Simulation summary

hexagonal NbSi₂ (P6₂22, No. 180), free-standing (101̄1) slab, 1.13 nm thick,, 29 atomic layers, symmetric Si termination, as-cut d_12 = 0.67 Å to the subsurface Si layer, T = 300 K, I ∥ [12̄10] by PBEsol on rescaled r2SCAN geometries (remark: not checked against measurements; partly reconstructed from the ideal cut) => ballistic conductance per width (Fermi level shifted by -0.2 eV) 2.34 G₀/nm, ballistic conductance per width (Fermi level shifted by -0.1 eV) 2.14 G₀/nm, ballistic conductance per width (Fermi level shifted by +0.1 eV) 2.77 G₀/nm, ballistic conductance per width (Fermi level shifted by +0.2 eV) 2.79 G₀/nm